With PBE0-D3(BJ)/SMD//B3LYP-D4, we obtain for Si-N bond scission by aqueous HF in Si(NH2)2F-NHSiH3 (a model cluster for Si3N4) (2 extra explicit H2O, [etchant] = 1 M, associative pathway) (remark: this method missed its lab check; the change with temperature is unreliable; probably overstates the barrier, as another protonated group would leave first; ωB97M-V's Si-N barriers are far below those from measured etch rates) a log10 of the reaction rate per bond in 1/s from the Eyring equation at 80 °C with 1 M etchant of 4.2.
With LAK on r2SCAN geometries, we obtain for an O atom (bonded to 1 Ga and 3 Zn; 3.14 Å from the defect) at an O vacancy (charge 0; the missing O was bonded to 3 Ga; nearest metals Ga at 1.5 Å, Ga at 1.7 Å, Ga at 2.7 Å, Zn at 3.1 Å and Zn at 3.2 Å) in a-Ga-Zn-O (cation ratio Ga:Zn = 1:1) (remark: such values missed their lab check; a learned potential made the glass) a ¹⁷O quadrupolar coupling constant C_Q of 2.11 MHz.